| Formula | Space group | Theory | Anisotropic Migdal–Eliashberg critical temperature Tc calculated with r²SCAN [K] |
|---|---|---|---|
| SrAgIn₄ | Cmcm | anisotropic Eliashberg theory in r²SCAN | 0.7 |